Computed values

Sc5GaAs6 [P4/mmm] | PBEsol | ΔEf: -1.14 eV per atom
Zr4AuIn3 [P4/mmm] | r²SCAN+SOC | ΔEf: -0.48 eV per atom
Pb3Cu2Zn2P4 [#164] | PBEsol | ΔEf: -0.08 eV per atom
Sc4BSb2 [#139] | revTPSS | ΔEf: -0.81 eV per atom
ScAsS [#129] | optPBE-vdW | ΔEf: -1.44 eV per atom
BePbPSb [#9] | SCAN (remark: doubtful: it includes the strain energy of another functional's geometry) | ΔEf: 0.01 eV per atom
Pb2KCuS2F2 [#115] | TM (remark: doubtful: it includes the strain energy of another functional's geometry) | ΔEf: -1.05 eV per atom
Y2S2Te [I4/mmm] | MACE-MPA-0 (machine-learned potential) | ΔEf: -1.59 eV per atom